DFT results

formula	space group	theory	result
AcGaWO6	P312	r²SCAN	shortest W–O distance 1.92 Å; shortest Ga–O distance 1.98 Å; shortest Ac–O distance 2.54 Å
C16H14BrNO2	P21	r²SCAN+rVV10	shortest C–H distance 1.08 Å; shortest C–O distance 1.20 Å; shortest C–N distance 1.33 Å; closest C–C contact distance 1.39 Å; shortest C–Br distance 1.90 Å